First-principles data

## monoclinic F7HfPr (P2_1)
r2SCAN results
cell volume per atom: 16.8 Å^3/atom

## cubic Al8As7Bi (F-43m)
r2SCAN results
cell volume per atom: 23.9 Å^3/atom

## trigonal BMg2 (P-3m1)
r2SCAN results
cell volume per atom: 15.8 Å^3/atom

## tetragonal C4Er4U (I4/m)
r2SCAN results
cell volume per atom: 17.2 Å^3/atom